LiClF (I4/mmm, No. 139) by GGA-PBEsol → ρ 2.347 g cm⁻³, mean distance to the closest neighbouring atom 1.925 Å, unit cell dimension a 3.121 Å, lattice parameter c 17.84 Å, avg. NN distance at the Li site (5 neighbors) 2.142 Å
Ga2In3Sb2As3 (Cm, No. 8) by r²SCAN → cell volume per atom 28.6 Å3/atom